Computed values

| crystal | symmetry | case | method | remark | result |
|---|---|---|---|---|---|
| clean Si(001)-2×1 with rebonded SB steps | - | reaction AsH2C(CH3)3(g) → AsHC(CH3)3* + H* (dissociative adsorption) at the two atoms of the upper terrace's last dimer (bare Si and bare Si), 4.73 nm² cell | r2SCAN+rVV10 | a bare dimer is flat rather than buckled in some state; a structure isn't fully relaxed; the steps were kept buckled, though a level form with spins is lower in some methods | d(As-Si) of the new bond, product 2.38 Å; d(H-Si) of the new bond, product 1.49 Å |
| ruthenium aluminide (RuAl) | Pm3̄m | free-standing (110) slab, 1.9 nm thick,, 9 atomic layers thick, top surface covered by an ordered fluorine overlayer at 7.9 atoms nm⁻², T = 300 K, current ∥ [001], from atomic-sphere projections | DFT-r2SCAN | - | ballistic conductance projected onto layer 6 from the top (Al + Ru), normalized to the total 11.1 %; ballistic conductance projected onto layer 7 from the top (Al + Ru), normalized to the total 10.0 %; ballistic conductance projected onto layer 8 from the top (Al + Ru), normalized to the total 10.9 %; ballistic conductance projected onto layer 9 from the top (Al + Ru), normalized to the total 13.1 % |
| La₄Si₄I₃ | C2/m | r²SCAN geometry, b < c < a setting | r2SCAN + Boltzmann transport with a constant relaxation time | this method missed its lab check on Hall coefficients for a constant mean free path; without dispersion, so weakly bound layers or chains may lie too far apart; may not be converged; so anisotropic that a polycrystal's value can lie far from the mean; numerically unsure, as it hardly conducts in one direction | ordinary Hall effect (OHE) coefficient averaged over orientations at 295 K (weak field, negative for electrons) -2.02 ×10⁻¹⁰ m³/C |
| polar orthorhombic (Pca21) Hf0.5Zr0.5O2 with C on 3.12% of the cation sites | - | stress-free, one quasi-random Zr16Hf15CO64 cell | DFT-PBEsol | - | mean static relative permittivity at constant strain 23.4; static k value along the long a-axis at fixed strain 21.0; static relative permittivity εr along the b axis at constant strain 24.7; εcc(0) at fixed strain, c being the polar axis 24.5 |
| reaction NH3* → NH2* + H* on Ru(0001) precovered with 1.3 dmpd per nm² | - | 1.59 nm² cell, dmpd: 2,4-dimethylpentadienyl | harmonic transition-state theory on RPBE//rev-vdW-DF2 | - | log₁₀ of the forward rate constant kf (s⁻¹) at 200 °C 2.7; log₁₀ of the forward rate constant kf (s⁻¹) at 300 °C 4.4; log₁₀ of the forward rate constant kf (s⁻¹) at 400 °C 5.7; base-10 logarithm of the per-site reverse rate constant in s⁻¹ at 300 °C and unit coverages 2.5 |
| interstitial H near the interface of amorphous HfO2 on amorphous InGaZn4O7 | - | 2.7 Å into the amorphous HfO2 from interface 1, bonded to 1 O at charge +1, bonded to 1 Ga + 1 Zn at charge -1 | DFT-HSE06 | one site in one model | net spin moment of the cell at charge +1 0.00 Bohr magnetons; distance from the H atom to its nearest bonded neighbor, O, in the +1 charge state 0.966 Å; IAO charge on the hydrogen atom (q = +1) 0.37 e |
| N dopant at the O site of amorphous In-Zn-O with cation ratio In:Zn = 2:1 | - | charge +1, as N bonded to an O, with O bonded to In at 2.24 Å, In at 2.28 Å, and N bonded to In at 2.14 Å, In at 2.27 Å, In at 2.31 Å | DFT-r2SCAN | a learned potential made the glass | O-N bond length 1.526 Å; wavenumber of the highest harmonic normal mode of the defect in a frozen host 725 1/cm; Bader effective charge of that O -0.87 e; Bader effective charge of that N -0.88 e |
| alpha-arsenic telluride | C2/m | Sn substitutional on Te (SnTe), 4i site, CN = 3 (As), d_avg = 2.80 Å, each μ equal to that of the pure element | rev-vdW-DF2 with HSE06 band edges | not checked against measurements | E_form (EF at midgap) 0.96 eV; thermodynamically stable charge state at EF = E_VBM + Eg/2 -1 e |
| non-crystalline In–Ga–Zn oxide with [In]:[Ga]:[Zn] = 1:1:4 | - | Ga atom (bonded to 4 O at 1.81 to 1.91 Å), quenched structure 2, no defects | HSE06 on r2SCAN geometries | such values missed their lab check; a learned potential made the glass | nuclear quadrupole coupling constant C_Q of ⁷¹Ga 12.7 MHz |
| amorphous sp²-bonded BN | - | one N2 molecule, at one cell's lowest site, centred 3.06 Å from the nearest atom of the undisturbed glass, closest contact N to N 3.09 Å | r2SCAN+rVV10 | not checked against measurements; the glass is a bond-switching model; for the intact gas, which may also react with the glass | insertion energy (from the gas phase, negative when bound) -0.34 eV; change in zero-point energy on dissolution 0.03 eV |
| solution-phase equilibrium [Ru(HO₂)₂(H₂O)₄]⁺ ⇄ [Ru(HO₂)₂(OH)(H₂O)₃] + H⁺ (solvent: water) | - | ligand, in any protonation state: peroxide | ωB97M-V/SMD//B3LYP-D4 with no outer waters and a literature proton hydration energy | this method missed its lab check; the method's mean absolute error on like measurements is 4.1 log units | acidity constant pK_a at 25 °C 6.5; standard Gibbs free energy of reaction at 25 °C 37.3 kJ/mol |
| anatase-phase TiO₂ in which silicon replaces 1 of the titanium atoms in 8 formula units | - | epitaxial (001) film at 0% misfit strain, P4̄2m symmetry, axes referred to the undistorted anatase cell, a ≤ b | DFT-PBEsol | not checked against measurements | a-axis length 3.728 Å; lattice parameter b 3.728 Å; unit cell parameter c 9.486 Å; cell volume per formula unit 32.97 Å^3 |
| gas-phase reaction RhHBr2 → RhBr + HBr | - | - | PBE0-D3(BJ) | not checked against measurements; a ground state's spin is unsure; spin-orbit coupling is treated only roughly | molar enthalpy of reaction, Δ_rH_m, at 298 K 119.8 kJ/mol; reaction entropy at a temperature of 298 K and a pressure of 1 bar 129 J/(mol K) |
| amorphous phase of InGaZnO₄ (3 K/ps quench) | - | O atom (bonded to 1 In and 2 Ga; 3.94 Å from the defect) at interstitial H (charge -1; as a hydroxyl; nearest metals Ga at 2.4 Å, In at 2.5 Å, In at 2.8 Å, In at 3.2 Å and Zn at 3.3 Å) | LAK on r2SCAN geometries | such values missed their lab check; a learned potential made the glass; it may ionize in a larger cell; metals trap two of the electrons, and in HSE06 such forms are almost never as stable as charge +1; includes a lasting rearrangement of the glass | ¹⁷O NMR quadrupolar coupling parameter C_Q 1.81 MHz |
| tantalum (Ta) | Im3̄m | migration of the Ni interstitial | PBEsol on r2SCAN geometries | not checked against measurements | transition-state solution energy of Ni, highest saddle, vs. elemental bulk Ni 2.76 eV |
| gas-phase ion-pair formation e⁻ + Zr(MeCp)2Me(OMe) → Zr(MeCp)2Me⁺ + OCH3⁻ + e⁻ | - | - | B2GP-PLYP-D3(BJ)//ωB97X-D3(BJ) | not checked against measurements | thermodynamic threshold (T = 0 K) 8.48 eV |
| a-Al₂O₃ (7.2 OH/nm²) | - | reaction C3H9OSi* + H* → C3H10OSi at a full inhibitor layer of (diethylamino)trimethylsilane (bound by SiMe3(NEt2) + H* → SiC3H9* + C4H11N; 2.7 per nm²), lateral cell area: 1.11 nm² | optB88-vdW//r2SCAN+rVV10 | r2SCAN+rVV10 missed its lab check on layers' densities and losses; one patch of a glass that a learned potential made; the slab has a lower form | reaction barrier 0.40 eV; reaction energy ΔE, products in the adsorbed state 0.23 eV; reaction energy after desorption of the gaseous product 1.41 eV; desorption energy E_des of the gas-phase product 1.19 eV |
| the gas-phase ion-pair formation e⁻ + SI → S⁺ + I⁻ + e⁻ | - | - | CCSD(T)//ωB97X-D3(BJ) | not checked against measurements | thermodynamic threshold (T = 0 K) 9.41 eV |
| gas-phase DI process e⁻ + GeF₃(OH) → 2e⁻ + GeF₃⁺ + OH | - | - | r2SCAN-D4//ωB97X-D3(BJ) | not checked against measurements | thermodynamic threshold (T = 0 K) 14.42 eV |
| zinc blende GeSi | - | Ir substitutional on Ge (IrGe) | DFT-HSE06 | spin-orbit coupling matters here, and is left out; less sure for a partly filled d or f shell; not converged with the cell's size | (+1/0) thermodynamic transition level above the valence band edge 0.31 eV; (+1/0) thermodynamic transition level below the conduction band edge 0.79 eV; (0/−1) thermodynamic transition level above the valence band edge 0.71 eV; (0/−1) thermodynamic transition level below the conduction band edge 0.38 eV |
| gas-phase reaction Al(nBu)Cl2 → AlHCl2 + C4H8 | - | C4H8: 1-butene | transition-state theory on PBE0-D3(BJ) | not checked against measurements; the saddle lies below the separated products | log10[k∞(200 °C)/s⁻¹] -1.9; log10[k∞(300 °C)/s⁻¹] 0.7; log10[k∞(400 °C)/s⁻¹] 2.6 |
| gas-phase dissociative ionization e⁻ + Rh(cod) → Rh⁺ + cod + 2 e⁻ | - | cod: 1,5-cyclooctadiene | PBE0-D3(BJ)//ωB97X-D3(BJ) | not checked against measurements; an atom's spin-orbit lowering may be too small | thermodynamic threshold (T = 0 K) 10.35 eV |
| isolated Mo⁰–Ta⁰ atom pair | - | lowest-lying state found, measured from the free-atom dissociation limit | scalar-relativistic Hartree-Fock | not checked against measurements | interatomic potential at 0.35 Å 10268.7 eV; interatomic potential at 0.4 Å 7036.6 eV; interatomic potential at 0.45 Å 4926.8 eV; interatomic potential at 0.5 Å 3462.5 eV; interatomic potential at 0.6 Å 1821.5 eV; interatomic potential at 0.7 Å 1036.4 eV |
| β-Si₃N₄(0001) with 6.0 NH₂/nm² and 6.0 NH/nm² | - | band of the C-O stretch of CO bonded to Mo (the lower in wavenumber of 2 such; 4 modes per cell) at the reacting site after the step Mo(CO)6 → Mo(CO)5* + CO, lateral cell size 1.5 nm² | DFT-PBEsol | such values missed their lab check in r2SCAN+rVV10; the product may have lower forms | intensity-weighted mean harmonic frequency 1980 1/cm |